Simulation summary

orthorhombic Sr₃AlSb₂P (No. 64) | r2SCAN+rVV10 | theoretical Eg 0.94 eV